{"compound": "chalcopyrite AgAlTe₂(110)/cubic InAs(110) interface, fit 2", "method": "r²SCAN+rVV10 with dielectric-dependent hybrid r²SCAN band edges", "remark": "this method missed its lab check", "valence offset (film less substrate) [eV]": -0.32, "conduction offset (film less substrate) [eV]": 1.67}
{"compound": "cubic K₂PtCl₆(111) grown on trigonal La₂O₃(0001)", "method": "r²SCAN+rVV10", "work of separation [J/m²]": 0.56, "shortest distance across [Å]": 2.57, "interface dipole [eV]": -0.39}
{"compound": "2L-Ta₄Co₂PdSe₁₂", "method": "r²SCAN+rVV10", "remark": "this method failed a lab check: work of separation", "work of separation [J/m²]": 0.343}
{"compound": "cubic ScAs(100) on rock-salt NiO(100)", "method": "r²SCAN+rVV10 with HSE06 band edges", "remark": "this method failed a lab check: a barrier's change between two metals on one substrate", "electron barrier [eV]": 2.74, "hole barrier [eV]": 1.89}